Simulation summary

With r2SCAN molecular dynamics, we obtain for the recoil ejection of CH3 from the surface of α-cristobalite SiO2(101) with 4.9 OCH3 per nm² (CH$_3$ launched as a whole with 6.186 eV along the outward normal, its C having 1 bond to surface O and lying 1.02 Å below the outermost atom, 1.63 nm² surface cell, T = 0 K, single trajectory) a max. displacement in the slab as the CH$_3$ group gets clear of 0.54 Å. With r2SCAN molecular dynamics, we obtain for the recoil ejection of Si(CH3) from the surface of Si(111), with one CH3 on each top Si atom (kick along the outward normal to the group Si(CH3) as a whole, which has 3 Si-Si bonds to the surface and whose Si lies 2.30 Å below the highest atom, 1.15 nm² cell at 0 K, one trajectory after a recoil of 8.971 eV) a max. displacement in the slab as the Si(CH$_3$) group gets clear of 0.28 Å. With r2SCAN molecular dynamics, we obtain for the recoil ejection of CuF from the surface of initially bare Cu(111), then modified (added F: 9.1 per nm²) (kick along the outward normal to the group CuF as a whole with ligands that it shared with its neighbours, which has 9 Cu-Cu, 1 Cu-F and 2 F-Cu bonds to the surface and whose Cu lies 1.33 Å below the highest atom, 0.66 nm² cell at 0 K, one trajectory after a recoil of 6.213 eV) (remark: may be off, as the trajectory didn't conserve energy well) a max. displacement in the slab as the CuF group gets clear of 0.32 Å.